First-principles data

compound	case	method	remark	thermochemical threshold Eth(0 K) [eV]
electron-impact cracking of ZrO(OH) gas to ZrO⁺ + OH + 2e⁻	-	PBE0-D3(BJ)//ωB97X-D3(BJ)	not checked against measurements	11.83
electron-impact cracking of MnI(CO)₅ gas to MnI(CO)₄⁺ + CO + 2e⁻	-	r²SCAN-D4//ωB97X-D3(BJ)	not checked against measurements; a ground state's spin is unsure	10.67
NF₂⁻ formation by electron impact on gas-phase N₂F₄ (ion-pair channel, with NF₂⁺ as co-product)	parent molecule: tetrafluorohydrazine	B2GP-PLYP-D3(BJ)//ωB97X-D3(BJ)	not checked against measurements	11.28
gas-phase dissociative electron attachment e⁻ + MoO(OEt) → Mo(OEt) + O⁻	-	B2GP-PLYP-D3(BJ)//ωB97X-D3(BJ)	not checked against measurements	5.59